La2HgO2S2 (space group No. 137), (114) surface plane; r2SCAN meta-GGA; surface energy σ: 0.73 J/m²
iron diboride (FeB2) (space group No. 62), (101) surface plane, non-spin-polarized; r2SCAN meta-GGA; surface energy σ: 2.90 J/m²
BaPt (space group P63/mmc), (10-10) surface; r2SCAN meta-GGA; surface energy σ: 0.60 J/m²
CrTi2O6 (space group P-31m), (11-22) surface; GGA-PBEsol; surface energy σ: 0.75 J/m²
Y2Mn2Co15 (space group No. 166), (11-20) surface plane; r2SCAN meta-GGA; surface energy σ: 2.15 J/m²
Cr3AlB4 (space group No. 47), (110) surface plane; r2SCAN meta-GGA; surface energy σ: 2.50 J/m²
Ru7B3 (space group P63mc), (10-12) surface; r2SCAN meta-GGA; surface energy σ: 2.75 J/m²
CuAgAu2 (space group No. 123), (102) surface plane; DFT-LDA; surface energy σ: 1.29 J/m²
Sn4OF6 (space group No. 19), (011) surface plane; r2SCAN meta-GGA; surface energy σ: 0.18 J/m²
La2Pd4Al3 (space group No. 64), (021) surface plane; GGA-PBEsol; surface energy σ: 1.27 J/m²
Ti3SnC2 MAX phase (space group P63/mmc), (10-10) surface; r2SCAN meta-GGA; surface energy σ: 1.86 J/m²
Ruddlesden-Popper strontium orthotitanate (space group No. 139), (010) surface plane; r2SCAN meta-GGA; surface energy σ: 1.14 J/m²
Sc6Zr2N (space group No. 164), (02-21) surface plane; r2SCAN meta-GGA; surface energy σ: 1.31 J/m²
TiRh2Sn2 (space group No. 59), (101) surface plane; r2SCAN meta-GGA; surface energy σ: 1.30 J/m²
Lu2GeTe (space group No. 166), (10-17) surface plane; r²SCAN+rVV10; surface energy σ: 1.03 J/m²
Mn3Ga4 (space group No. 12), (101) surface plane; r2SCAN meta-GGA; surface energy σ: 1.14 J/m²
S2O5F2 (space group P-421c), (111) surface; r²SCAN+rVV10; surface energy σ: 0.13 J/m²
Zr9C4O2 (space group No. 165), (10-12) surface plane; r2SCAN meta-GGA; surface energy σ: 1.88 J/m²
Nb2W3 (space group No. 139), (215) surface plane; r2SCAN meta-GGA; surface energy σ: 3.35 J/m²
ZrAsS (space group P4/nmm), (211) surface; r²SCAN+rVV10; surface energy σ: 0.70 J/m²
double perovskite barium magnesium tungstate, (100) surface plane; r²SCAN+rVV10; surface energy σ: 1.52 J/m²
monoclinic Ba2BiTaO6, (31-1) surface plane; r²SCAN+rVV10; surface energy σ: 0.76 J/m²
Ag2CuFeO4 (space group P2/m), (110) surface; r²SCAN+U; surface energy σ: 1.09 J/m²
LuNi2Si2 (space group No. 139), (104) surface plane, non-spin-polarized; r2SCAN meta-GGA; surface energy σ: 1.79 J/m²